Calculated properties

With transition-state theory with Eckart tunneling on r²SCAN-D4//ωB97X-D3(BJ), we obtain for the gas-phase reaction MoO2Br2 + Si(OCH3)(OSiH3)3 → MoO2(CH3O)Br + SiBr(OSiH3)3 (second reactant: a molecular model of a methoxy group; surface modeled: silica) (remark: not checked against measurements; part of the path wasn't followed, so the barrier may be higher) a log10(k∞/cm³ molecule⁻¹ s⁻¹) at 100 °C of -28.5, a log10(k∞/cm³ molecule⁻¹ s⁻¹) at 200 °C of -26.2, a log10(k∞/cm³ molecule⁻¹ s⁻¹) at 300 °C of -24.6 and a log10(k∞/cm³ molecule⁻¹ s⁻¹) at 400 °C of -23.4.
Calculations on the gas-phase reaction SiCl(CH3)3 + Si(OH)(OSiH3)3 → Si(OH)(CH3)3 + SiCl(OSiH3)3 (second reactant: a molecular model of a lone silanol; surface modeled: silica) with transition-state theory with Eckart tunneling on PW6B95-D3(BJ)//ωB97X-D3(BJ) (remark: not checked against measurements; a lower saddle may exist) yield a log10(k∞/cm³ molecule⁻¹ s⁻¹) at 100 °C of -30.3, a log10(k∞/cm³ molecule⁻¹ s⁻¹) at 200 °C of -27.6, a log10(k∞/cm³ molecule⁻¹ s⁻¹) at 300 °C of -25.7 and a log10(k∞/cm³ molecule⁻¹ s⁻¹) at 400 °C of -24.4.
With transition-state theory with Eckart tunneling on ωB97M-V//ωB97X-D3(BJ), we obtain for the protolytic elimination of HF from NbF5 + H2O2 to form Nb(OOH)F4 in the gas phase (remark: this method missed its lab check on rates) a log10(k∞/cm³ molecule⁻¹ s⁻¹) at 100 °C of -17.1, a log10(k∞/cm³ molecule⁻¹ s⁻¹) at 200 °C of -16.4, a log10(k∞/cm³ molecule⁻¹ s⁻¹) at 300 °C of -15.9 and a log10(k∞/cm³ molecule⁻¹ s⁻¹) at 400 °C of -15.5.
Calculations on gas-phase ligand exchange between GeH4 and SiH3N(CH3)2 to form GeH3N(CH3)2 and SiH4 with transition-state theory with Eckart tunneling on ωB97M-V//ωB97X-D3(BJ) (remark: not checked against measurements) yield a log10(k∞/cm³ molecule⁻¹ s⁻¹) at 100 °C of -34.4, a log10(k∞/cm³ molecule⁻¹ s⁻¹) at 200 °C of -30.0, a log10(k∞/cm³ molecule⁻¹ s⁻¹) at 300 °C of -27.2 and a log10(k∞/cm³ molecule⁻¹ s⁻¹) at 400 °C of -25.1.
With transition-state theory with Eckart tunneling on r²SCAN-D4//ωB97X-D3(BJ), we obtain for the gas-phase reaction HfCpCl3 + SiH(OSiH3)3 → Hf(Si(OSiH3)3)Cl3 + CpH (second reactant: a molecular model of a hydride; surface modeled: silica) (remark: not checked against measurements; another of the model's groups binds in the highest saddle, which may lie too low) a log10(k∞/cm³ molecule⁻¹ s⁻¹) at 100 °C of -50.0, a log10(k∞/cm³ molecule⁻¹ s⁻¹) at 200 °C of -43.0, a log10(k∞/cm³ molecule⁻¹ s⁻¹) at 300 °C of -38.3 and a log10(k∞/cm³ molecule⁻¹ s⁻¹) at 400 °C of -35.1.
With transition-state theory with Eckart tunneling on PBE0-D3(BJ)//ωB97X-D3(BJ), we obtain for the protolytic elimination of CH4 from Zn(CH3)2 + HI to form Zn(CH3)I in the gas phase (remark: the same calculation in ωB97M-V missed its lab check on rates) a log10(k∞/cm³ molecule⁻¹ s⁻¹) at 100 °C of -14.9, a log10(k∞/cm³ molecule⁻¹ s⁻¹) at 200 °C of -14.4, a log10(k∞/cm³ molecule⁻¹ s⁻¹) at 300 °C of -14.1 and a log10(k∞/cm³ molecule⁻¹ s⁻¹) at 400 °C of -13.8.
Calculations on the gas-phase reaction Hf(CH3O)3Cp + Si(OH)2(OSiH3)2 → Hf(OSi(OH)(OSiH3)2)(CH3O)2Cp + CH3OH (second reactant: a molecular model of a geminal silanol; surface modeled: silica) with transition-state theory with Eckart tunneling on PW6B95-D3(BJ)//ωB97X-D3(BJ) (remark: not checked against measurements; overstated, as the saddle lies below the reactants) yield a log10(k∞/cm³ molecule⁻¹ s⁻¹) at 100 °C of -12.5, a log10(k∞/cm³ molecule⁻¹ s⁻¹) at 200 °C of -13.8, a log10(k∞/cm³ molecule⁻¹ s⁻¹) at 300 °C of -14.6 and a log10(k∞/cm³ molecule⁻¹ s⁻¹) at 400 °C of -15.1.
Calculations on the gas-phase reaction SiCl(CH3)3 + SiH3OSiOSiH3 → Si(CH3)3(SiCl(OSiH3)2) (second reactant: a molecular model of a twofold Si, which is a silylene; surface modeled: silica) with transition-state theory with Eckart tunneling on r²SCAN-D4//ωB97X-D3(BJ) (remark: not checked against measurements) yield a log10(k∞/cm³ molecule⁻¹ s⁻¹) at 100 °C of -21.9, a log10(k∞/cm³ molecule⁻¹ s⁻¹) at 200 °C of -20.6, a log10(k∞/cm³ molecule⁻¹ s⁻¹) at 300 °C of -19.8 and a log10(k∞/cm³ molecule⁻¹ s⁻¹) at 400 °C of -19.1.
Calculations on the gas-phase addition of CH3OH to WOF4 to form W(CH3O)(OH)F4 with transition-state theory with Eckart tunneling on PBE0-D3(BJ)//ωB97X-D3(BJ) (ωB97X-V for some structures) (remark: not checked against measurements; may be far slower at low pressure) yield a log10(k∞/cm³ molecule⁻¹ s⁻¹) at 100 °C of -19.6, a log10(k∞/cm³ molecule⁻¹ s⁻¹) at 200 °C of -18.6, a log10(k∞/cm³ molecule⁻¹ s⁻¹) at 300 °C of -17.8 and a log10(k∞/cm³ molecule⁻¹ s⁻¹) at 400 °C of -17.3.
Calculations on the gas-phase reaction H2O + Si(CH3)(OSiH3)3 → CH4 + Si(OH)(OSiH3)3 (second reactant: a molecular model of a methyl; surface modeled: a low-k organosilicate) with transition-state theory with Eckart tunneling on PW6B95-D3(BJ)//ωB97X-D3(BJ) (remark: not checked against measurements) yield a log10(k∞/cm³ molecule⁻¹ s⁻¹) at 100 °C of -38.7, a log10(k∞/cm³ molecule⁻¹ s⁻¹) at 200 °C of -33.6, a log10(k∞/cm³ molecule⁻¹ s⁻¹) at 300 °C of -30.2 and a log10(k∞/cm³ molecule⁻¹ s⁻¹) at 400 °C of -27.8.
Calculations on the gas-phase silylation Ir(MeCp)(cod) + SiH4 → Ir(SiH3)(cod) + MeCpH (MeCpH: 1-methylcyclopentadiene, cod: 1,5-cyclooctadiene) with transition-state theory with Eckart tunneling on ωB97M-V//ωB97X-D3(BJ) (remark: not checked against measurements; in ωB97M-V at 300 °C it's limited by the products' separation, so only an upper bound) yield a log10(k∞/cm³ molecule⁻¹ s⁻¹) at 100 °C of -35.5, a log10(k∞/cm³ molecule⁻¹ s⁻¹) at 200 °C of -29.2, a log10(k∞/cm³ molecule⁻¹ s⁻¹) at 300 °C of -25.3 and a log10(k∞/cm³ molecule⁻¹ s⁻¹) at 400 °C of -23.2.
Calculations on the protolytic elimination of HF from GaF3 + HCl to form GaClF2 in the gas phase with transition-state theory with Eckart tunneling on r²SCAN-D4//ωB97X-D3(BJ) (remark: the same calculation in ωB97M-V missed its lab check on rates; overstated, as the saddle lies below the reactants) yield a log10(k∞/cm³ molecule⁻¹ s⁻¹) at 100 °C of -9.4, a log10(k∞/cm³ molecule⁻¹ s⁻¹) at 200 °C of -9.3, a log10(k∞/cm³ molecule⁻¹ s⁻¹) at 300 °C of -9.4 and a log10(k∞/cm³ molecule⁻¹ s⁻¹) at 400 °C of -9.5.
With transition-state theory with Eckart tunneling on ωB97M-V//ωB97X-D3(BJ), we obtain for the gas-phase protolysis WH2Cp2 + HCOOH → WH(HCOO)Cp2 + H2 (remark: this method missed its lab check on rates) a log10(k∞/cm³ molecule⁻¹ s⁻¹) at 100 °C of -34.8, a log10(k∞/cm³ molecule⁻¹ s⁻¹) at 200 °C of -30.4, a log10(k∞/cm³ molecule⁻¹ s⁻¹) at 300 °C of -27.4 and a log10(k∞/cm³ molecule⁻¹ s⁻¹) at 400 °C of -25.3.
With transition-state theory with Eckart tunneling on PW6B95-D3(BJ)//ωB97X-D3(BJ), we obtain for the gas-phase silylation Ga(CH3)3 + SiH2Cl2 → Ga(SiHCl2)(CH3)2 + CH4 (remark: not checked against measurements) a log10(k∞/cm³ molecule⁻¹ s⁻¹) at 100 °C of -32.4, a log10(k∞/cm³ molecule⁻¹ s⁻¹) at 200 °C of -28.7, a log10(k∞/cm³ molecule⁻¹ s⁻¹) at 300 °C of -26.2 and a log10(k∞/cm³ molecule⁻¹ s⁻¹) at 400 °C of -24.4.
With transition-state theory with Eckart tunneling on CCSD(T)//ωB97X-D3(BJ), we obtain for the gas-phase oxidative addition of H2O to IrCl(CO)3 to form IrH(OH)Cl(CO)3 (remark: the same calculation in ωB97M-V missed its lab check on rates; may be far slower at low pressure; its basis overbinds saddles with such heavy atoms, so the barrier is probably too low) a log10(k∞/cm³ molecule⁻¹ s⁻¹) at 100 °C of -38.9, a log10(k∞/cm³ molecule⁻¹ s⁻¹) at 200 °C of -33.6, a log10(k∞/cm³ molecule⁻¹ s⁻¹) at 300 °C of -30.1 and a log10(k∞/cm³ molecule⁻¹ s⁻¹) at 400 °C of -27.5.
Calculations on gas-phase ligand exchange between SiH2Cl2 and Al(CH3)3 to form SiHCl2CH3 and AlH(CH3)2 with transition-state theory with Eckart tunneling on r²SCAN-D4//ωB97X-D3(BJ) (remark: not checked against measurements) yield a log10(k∞/cm³ molecule⁻¹ s⁻¹) at 100 °C of -22.9, a log10(k∞/cm³ molecule⁻¹ s⁻¹) at 200 °C of -21.3, a log10(k∞/cm³ molecule⁻¹ s⁻¹) at 300 °C of -20.2 and a log10(k∞/cm³ molecule⁻¹ s⁻¹) at 400 °C of -19.4.
With transition-state theory with Eckart tunneling on PBE0-D3(BJ)//ωB97X-D3(BJ), we obtain for the gas-phase oxidative addition WCp2 + SiH4 → WH(SiH3)Cp2 (remark: the same calculation in ωB97M-V missed its lab check on rates; spin-contaminated; needs a change of spin, so may be far slower; may be far slower at low pressure; strong spin-orbit coupling is left out) a log10 of the high-pressure-limit rate constant (cm³ molecule⁻¹ s⁻¹) for the singlet pathway at 100 °C of -16.8, a log10 of the high-pressure-limit rate constant (cm³ molecule⁻¹ s⁻¹) for the singlet pathway at 200 °C of -16.0, a log10 of the high-pressure-limit rate constant (cm³ molecule⁻¹ s⁻¹) for the singlet pathway at 300 °C of -15.5 and a log10 of the high-pressure-limit rate constant (cm³ molecule⁻¹ s⁻¹) for the singlet pathway at 400 °C of -15.0.
With transition-state theory with Eckart tunneling on PBE0-D3(BJ)//ωB97X-D3(BJ), we obtain for the gas-phase reaction Mo(CO)5 + SiF(OH)(OSiH3)2 → MoH(OSiF(OSiH3)2)(CO)5 (second reactant: a molecular model of a silanol beside a fluoride; surface modeled: silica) (remark: not checked against measurements) a log10(k∞/cm³ molecule⁻¹ s⁻¹) at 100 °C of -26.6, a log10(k∞/cm³ molecule⁻¹ s⁻¹) at 200 °C of -24.6, a log10(k∞/cm³ molecule⁻¹ s⁻¹) at 300 °C of -23.2 and a log10(k∞/cm³ molecule⁻¹ s⁻¹) at 400 °C of -22.2.
With transition-state theory with Eckart tunneling on r²SCAN-D4//ωB97X-D3(BJ), we obtain for gas-phase ligand exchange between CuCl and SiH2I2 to form CuI and SiH2ClI (remark: not checked against measurements; overstated, as the saddle lies below the reactants) a log10(k∞/cm³ molecule⁻¹ s⁻¹) at 100 °C of -9.6, a log10(k∞/cm³ molecule⁻¹ s⁻¹) at 200 °C of -9.5, a log10(k∞/cm³ molecule⁻¹ s⁻¹) at 300 °C of -9.5 and a log10(k∞/cm³ molecule⁻¹ s⁻¹) at 400 °C of -9.5.
With transition-state theory with Eckart tunneling on PW6B95-D3(BJ)//ωB97X-D3(BJ), we obtain for the protolytic elimination of CH4 from SiCl(CH3)3 + HCl to form SiCl2(CH3)2 in the gas phase (remark: the same calculation in ωB97M-V missed its lab check on rates) a log10(k∞/cm³ molecule⁻¹ s⁻¹) at 100 °C of -34.1, a log10(k∞/cm³ molecule⁻¹ s⁻¹) at 200 °C of -29.7, a log10(k∞/cm³ molecule⁻¹ s⁻¹) at 300 °C of -26.8 and a log10(k∞/cm³ molecule⁻¹ s⁻¹) at 400 °C of -24.8.
Calculations on gas-phase ligand exchange between TaF5 and BCl3 to form TaClF4 and BCl2F with transition-state theory with Eckart tunneling on CCSD(T)//ωB97X-D3(BJ) (remark: not checked against measurements; overstated, as the saddle lies below the reactants; its basis overbinds saddles with such heavy atoms, so the barrier is probably too low) yield a log10(k∞/cm³ molecule⁻¹ s⁻¹) at 100 °C of -11.1, a log10(k∞/cm³ molecule⁻¹ s⁻¹) at 200 °C of -11.9, a log10(k∞/cm³ molecule⁻¹ s⁻¹) at 300 °C of -12.3 and a log10(k∞/cm³ molecule⁻¹ s⁻¹) at 400 °C of -12.6.
Calculations on the gas-phase ligand exchange Pt(CH3)3Cp + BH3 → PtH(CH3)2Cp + BH2CH3 with transition-state theory with Eckart tunneling on ωB97M-V//ωB97X-D3(BJ) (remark: not checked against measurements) yield a log10(k∞/cm³ molecule⁻¹ s⁻¹) at 100 °C of -24.0, a log10(k∞/cm³ molecule⁻¹ s⁻¹) at 200 °C of -21.9, a log10(k∞/cm³ molecule⁻¹ s⁻¹) at 300 °C of -20.5 and a log10(k∞/cm³ molecule⁻¹ s⁻¹) at 400 °C of -19.6.
Calculations on the gas-phase abstraction GeCl2 + SiH3 → GeCl + SiH3Cl with transition-state theory with Eckart tunneling on PW6B95-D3(BJ)//ωB97X-D3(BJ) (remark: overstated, as the saddle lies below the reactants) yield a log10(k∞/cm³ molecule⁻¹ s⁻¹) at 100 °C of -9.4, a log10(k∞/cm³ molecule⁻¹ s⁻¹) at 200 °C of -9.4, a log10(k∞/cm³ molecule⁻¹ s⁻¹) at 300 °C of -9.8 and a log10(k∞/cm³ molecule⁻¹ s⁻¹) at 400 °C of -10.2.
With transition-state theory with Eckart tunneling on PW6B95-D3(BJ)//ωB97X-D3(BJ) (ωB97X-V for some structures), we obtain for the gas-phase ligand exchange MoOF4 + Si2H6 → MoH(O)F3 + SiH3SiH2F (remark: not checked against measurements) a log10(k∞/cm³ molecule⁻¹ s⁻¹) at 100 °C of -24.5, a log10(k∞/cm³ molecule⁻¹ s⁻¹) at 200 °C of -22.3, a log10(k∞/cm³ molecule⁻¹ s⁻¹) at 300 °C of -20.8 and a log10(k∞/cm³ molecule⁻¹ s⁻¹) at 400 °C of -19.8.